At the HSE06 level, BaCo(PO4)F (P212121) shows a computed VBM–CBM gap of 4.84 eV.